When holes in SrGaPO in P63mc is calculated with r2SCAN+SOC, the highest power factor over relaxation time (with a coefficient of at least 100 microvolt per K, 300 K) is 10 ×10¹⁰ W/(m K² s).
When holes in 2H-aluminum phosphide is calculated with r2SCAN+SOC, the highest power factor over relaxation time (with a coefficient of at least 100 microvolt per K, 300 K) is 8.4 ×10¹⁰ W/(m K² s).
We ran HSE06+SOC on electrons in Ag2BeGeSe4 in I-4 and found that its highest power factor over relaxation time (with a coefficient of at least 100 microvolt per K, 300 K) is 1.6 ×10¹⁰ W/(m K² s) and its highest power factor over relaxation time (with a coefficient of at least 100 microvolt per K, 600 K) is 11 ×10¹⁰ W/(m K² s).
When holes in CuIn3P2S2 in P-4m2 is calculated with HSE06+SOC, the highest power factor over relaxation time (300 K) is 16 ×10¹⁰ W/(m K² s), the highest power factor over relaxation time (600 K) is 28 ×10¹⁰ W/(m K² s) and the highest power factor over relaxation time (900 K) is 39 ×10¹⁰ W/(m K² s).